First-principles data

compound & symmetry & system & functional & result \\
\hline
intermetallic CuBi & No. 194 & - & DFT-LDA & cell volume per atom 20.2 Å^3/atom \\
S2 Te2 V1 W1 & P3m1, trigonal & +1.5% biaxial strain parallel to (0001) & GGA-PBE & DOS at E$_F$ 0.305 states/eV per atom; DOS spin polarization near E$_F$ -59.71 %; highest spin moment of any atom 0.910 μB \\